First-principles data

BEEF-vdW on rev-vdW-DF2 geometries gives an ordered monolayer of the thiol C12H23F3S (R-SH → RS* + ½ H2, R = 12,12,12-trifluorododecyl) on pristine Ni(111) (3.85 × 10¹⁴ molecules/cm², 1 per cell) (remark: not checked against measurements; uncertain by about 0.2 μB) a change in the ferromagnetic slab's spin moment on coating of -0.2 μB per molecule.